Calculated properties

With r2SCAN+rVV10, we obtain for HBr adsorbed on Pt(111)-(2×2)-O with 0.25 ML O in fcc hollows (coverage 0.94 per nm², intact) (remark: at best metastable, as a reacted form is lower in r2SCAN+rVV10) a deformation energy of the substrate of 0.06 eV, an adsorbate strain energy (distortion/interaction analysis) of 0.01 eV, an interaction energy between the distorted adsorbate and distorted surface of -0.66 eV, a non-local van der Waals contribution to the adsorption energy of -0.26 eV, a ΔZPE of adsorption of 0.04 eV and a highest-frequency harmonic mode of the adsorbate of 2353 cm-1. Calculations on C$_{2}$H$_{4}$ on clean Si$_{0.5}$Ge$_{0.5}$(100), p(2×2) reconstruction with asymmetric (buckled) dimers (coverage 0.82 per nm², intact) with r2SCAN+rVV10 (remark: one random arrangement of the alloy) yield a deformation energy of the substrate of 0.54 eV, an adsorbate strain energy (distortion/interaction analysis) of 2.36 eV, an interaction energy between the distorted adsorbate and distorted surface of -4.71 eV, a non-local van der Waals contribution to the adsorption energy of -0.17 eV, a ΔZPE of adsorption of 0.06 eV and a highest-frequency harmonic mode of the adsorbate of 3115 cm-1. With r2SCAN+rVV10, we obtain for EtOH adsorbed on bare anatase TiO2(001) (coverage 0.78 per nm², intact) (remark: the real surface's reconstruction is left out; the surface is metastable, as it has a lower form; at best metastable, as a reacted form is lower in r2SCAN+rVV10; a bond of the surface opens) a deformation energy of the substrate of 0.44 eV, an adsorbate strain energy (distortion/interaction analysis) of 0.05 eV, an interaction energy between the distorted adsorbate and distorted surface of -1.68 eV and a non-local van der Waals contribution to the adsorption energy of -0.18 eV. Calculations on Zr(NEtMe)4 adsorbed on hydroxylated bixbyite Y2O3(111), with 3.1 bridging OH per nm² (coverage 0.52 per nm², intact) with r2SCAN+rVV10 yield a deformation energy of the substrate of 0.61 eV, an adsorbate strain energy (distortion/interaction analysis) of 1.35 eV, an interaction energy between the distorted adsorbate and distorted surface of -4.23 eV and a non-local van der Waals contribution to the adsorption energy of -1.08 eV. With r2SCAN+rVV10, we obtain for iPrOH adsorbed on a free monolayer of WS2 (coverage 0.72 per nm², intact) a deformation energy of the substrate of 0.00 eV, an adsorbate strain energy (distortion/interaction analysis) of 0.00 eV, an interaction energy between the distorted adsorbate and distorted surface of -0.33 eV and a non-local van der Waals contribution to the adsorption energy of -0.23 eV. With r2SCAN+rVV10, we obtain for atomic N adsorbed on β-Si3N4(0001) with 6.0 Cl and 6.0 NH per nm² (coverage 0.67 per nm²) (remark: at best metastable, as a reacted form is lower in r2SCAN+rVV10; a bond of the surface opens) a deformation energy of the substrate of 4.14 eV, an interaction energy between the distorted adsorbate and distorted surface of -5.17 eV, a non-local van der Waals contribution to the adsorption energy of -0.12 eV, a ΔZPE of adsorption of 0.12 eV and a highest-frequency harmonic mode of the adsorbate of 1350 cm-1. With r2SCAN+rVV10, we obtain for BCl3 adsorbed on bare tetragonal SrTiO3(001), TiO2-ended (coverage 0.83 per nm², intact) (remark: the real surface's reconstruction is left out) a deformation energy of the substrate of 1.31 eV, an adsorbate strain energy (distortion/interaction analysis) of 2.45 eV, an interaction energy between the distorted adsorbate and distorted surface of -6.34 eV, a non-local van der Waals contribution to the adsorption energy of -0.41 eV, a ΔZPE of adsorption of 0.03 eV and a highest-frequency harmonic mode of the adsorbate of 1095 cm-1. With r2SCAN+rVV10, we obtain for CoCp2 adsorbed on GaN(0001), with NH2 on three in four of the top Ga atoms and NH3 on the rest (coverage 0.95 per nm², intact) (remark: the slab has an unscreened polarization field) a deformation energy of the substrate of 0.01 eV, an adsorbate strain energy (distortion/interaction analysis) of 0.00 eV, an interaction energy between the distorted adsorbate and distorted surface of -0.54 eV and a non-local van der Waals contribution to the adsorption energy of -0.33 eV. With r2SCAN+rVV10, we obtain for NH$_{2}$ on As-dimer-terminated GaAs(100)-(2×2) with an H coverage of one per dimer (coverage 0.78 per nm², intact) (remark: a self-trapped state could be lower; the gap nearly closes, so it's sensitive to the cell and method; at best metastable, as a reacted form is lower in r2SCAN+rVV10) a deformation energy of the substrate of 1.64 eV, an adsorbate strain energy (distortion/interaction analysis) of 0.01 eV, an interaction energy between the distorted adsorbate and distorted surface of -2.71 eV, a non-local van der Waals contribution to the adsorption energy of -0.12 eV, a ΔZPE of adsorption of 0.18 eV and a highest-frequency harmonic mode of the adsorbate of 3494 cm-1. Calculations on MeOH adsorbed on bare amorphous HfO2 (coverage 0.84 per nm², intact) with r2SCAN+rVV10 (remark: one small patch, and a learned potential made the glass; at best metastable, as a reacted form is lower in r2SCAN+rVV10) yield a deformation energy of the substrate of 0.42 eV, an adsorbate strain energy (distortion/interaction analysis) of 0.08 eV, an interaction energy between the distorted adsorbate and distorted surface of -2.33 eV, a non-local van der Waals contribution to the adsorption energy of -0.22 eV, a ΔZPE of adsorption of 0.06 eV and a highest-frequency harmonic mode of the adsorbate of 3166 cm-1. With r2SCAN+rVV10, we obtain for SiMe3(OH) adsorbed on bare monoclinic ZrO2(-111) (coverage 0.75 per nm², intact) (remark: at best metastable, as a reacted form is lower in r2SCAN+rVV10) a deformation energy of the substrate of 0.50 eV, an adsorbate strain energy (distortion/interaction analysis) of 0.37 eV, an interaction energy between the distorted adsorbate and distorted surface of -2.60 eV and a non-local van der Waals contribution to the adsorption energy of -0.45 eV. With r2SCAN+rVV10, we obtain for MeOH adsorbed on diamond(111), with one H on each top C atom (coverage 1.14 per nm², intact) a deformation energy of the substrate of 0.00 eV, an adsorbate strain energy (distortion/interaction analysis) of 0.00 eV, an interaction energy between the distorted adsorbate and distorted surface of -0.20 eV, a non-local van der Waals contribution to the adsorption energy of -0.13 eV, a ΔZPE of adsorption of 0.01 eV and a highest-frequency harmonic mode of the adsorbate of 3809 cm-1. Calculations on RuO$_{4}$ on mono-F-terminated Si(100)-(2×1), both dimer atoms carrying one F each (coverage 0.85 per nm², intact) with r2SCAN+rVV10 (remark: at best metastable, as a reacted form is lower in r2SCAN+rVV10) yield a deformation energy of the substrate of 0.03 eV, an adsorbate strain energy (distortion/interaction analysis) of 0.02 eV, an interaction energy between the distorted adsorbate and distorted surface of -0.61 eV, a non-local van der Waals contribution to the adsorption energy of -0.28 eV, a ΔZPE of adsorption of 0.02 eV and a highest-frequency harmonic mode of the adsorbate of 988 cm-1. Calculations on ZrCl$_{4}$(ads) on clean Re(0001) (coverage 0.95 per nm², intact) with r2SCAN+rVV10 yield a deformation energy of the substrate of 0.29 eV, an adsorbate strain energy (distortion/interaction analysis) of 2.78 eV, an interaction energy between the distorted adsorbate and distorted surface of -5.94 eV, a non-local van der Waals contribution to the adsorption energy of -0.90 eV, a ΔZPE of adsorption of 0.01 eV and a highest-frequency harmonic mode of the adsorbate of 302 cm-1. With r2SCAN+rVV10, we obtain for SiH2(NHtBu)2 adsorbed on bare TiN(111), ending in Ti (coverage 0.68 per nm², intact) (remark: the slab's magnetism is unchecked; the slab's magnetism is probably much exaggerated; at best metastable, as a reacted form is lower in r2SCAN+rVV10) a deformation energy of the substrate of 0.06 eV, an adsorbate strain energy (distortion/interaction analysis) of 2.03 eV, an interaction energy between the distorted adsorbate and distorted surface of -5.65 eV and a non-local van der Waals contribution to the adsorption energy of -0.81 eV. Calculations on MeOH adsorbed on a free monolayer of MoSe2 (coverage 0.66 per nm², intact) with r2SCAN+rVV10 yield a deformation energy of the substrate of 0.00 eV, an adsorbate strain energy (distortion/interaction analysis) of 0.00 eV, an interaction energy between the distorted adsorbate and distorted surface of -0.24 eV, a non-local van der Waals contribution to the adsorption energy of -0.14 eV, a ΔZPE of adsorption of 0.02 eV and a highest-frequency harmonic mode of the adsorbate of 3805 cm-1. Calculations on ZrCl$_{4}$/α-cristobalite SiO$_{2}$(101) with 4.9 Cl nm⁻² (coverage 0.61 per nm², intact) with r2SCAN+rVV10 yield a deformation energy of the substrate of 0.05 eV, an adsorbate strain energy (distortion/interaction analysis) of 0.11 eV, an interaction energy between the distorted adsorbate and distorted surface of -0.55 eV, a non-local van der Waals contribution to the adsorption energy of -0.34 eV, a ΔZPE of adsorption of 0.01 eV and a highest-frequency harmonic mode of the adsorbate of 414 cm-1. With r2SCAN+rVV10, we obtain for Ru(EtCp)2 adsorbed on bare Ge(100), with buckled dimers (p(2×2)) (coverage 0.78 per nm², intact) (remark: partly dissociated, with a bond stretched by over 18%) a deformation energy of the substrate of 1.55 eV, an adsorbate strain energy (distortion/interaction analysis) of 4.15 eV, an interaction energy between the distorted adsorbate and distorted surface of -7.24 eV and a non-local van der Waals contribution to the adsorption energy of -0.98 eV. Calculations on BCl$_{3}$(ads) on clean Ag(111) (coverage 0.87 per nm², intact) with r2SCAN+rVV10 yield a deformation energy of the substrate of 0.00 eV, an adsorbate strain energy (distortion/interaction analysis) of 0.00 eV, an interaction energy between the distorted adsorbate and distorted surface of -0.48 eV, a non-local van der Waals contribution to the adsorption energy of -0.34 eV, a ΔZPE of adsorption of 0.00 eV and a highest-frequency harmonic mode of the adsorbate of 929 cm-1. With r2SCAN+rVV10, we obtain for ZrCl$_{4}$ on clean ZrN(100) (coverage 0.73 per nm², intact) a deformation energy of the substrate of 0.74 eV, an adsorbate strain energy (distortion/interaction analysis) of 2.90 eV, an interaction energy between the distorted adsorbate and distorted surface of -8.94 eV, a non-local van der Waals contribution to the adsorption energy of -0.66 eV, a ΔZPE of adsorption of 0.03 eV and a highest-frequency harmonic mode of the adsorbate of 301 cm-1. With r2SCAN+rVV10, we obtain for diethylzinc on bare InAs(110) (coverage 0.64 per nm², intact) a deformation energy of the substrate of 0.10 eV, an adsorbate strain energy (distortion/interaction analysis) of 0.37 eV, an interaction energy between the distorted adsorbate and distorted surface of -1.48 eV and a non-local van der Waals contribution to the adsorption energy of -0.44 eV. With r2SCAN+rVV10, we obtain for SiH3(NMe2) adsorbed on Co(0001), with a full layer of H in fcc hollows (coverage 1.19 per nm², intact) a deformation energy of the substrate of 0.01 eV, an adsorbate strain energy (distortion/interaction analysis) of 0.01 eV, an interaction energy between the distorted adsorbate and distorted surface of -0.55 eV and a non-local van der Waals contribution to the adsorption energy of -0.38 eV. Calculations on EtOH adsorbed on bare amorphous Al2O3 (coverage 0.90 per nm², intact) with r2SCAN+rVV10 (remark: one small patch, and a learned potential made the glass; at best metastable, as a reacted form is lower in r2SCAN+rVV10) yield a deformation energy of the substrate of 0.29 eV, an adsorbate strain energy (distortion/interaction analysis) of 0.06 eV, an interaction energy between the distorted adsorbate and distorted surface of -1.93 eV and a non-local van der Waals contribution to the adsorption energy of -0.20 eV. With r2SCAN+rVV10, we obtain for H$_{2}$O$_{2}$ on unpassivated hexagonal La$_{2}$O$_{3}$(0001) (coverage 0.83 per nm², intact) (remark: at best metastable, as a reacted form is lower in r2SCAN+rVV10) a deformation energy of the substrate of 0.15 eV, an adsorbate strain energy (distortion/interaction analysis) of 0.13 eV, an interaction energy between the distorted adsorbate and distorted surface of -1.30 eV, a non-local van der Waals contribution to the adsorption energy of -0.18 eV, a ΔZPE of adsorption of 0.05 eV and a highest-frequency harmonic mode of the adsorbate of 2854 cm-1.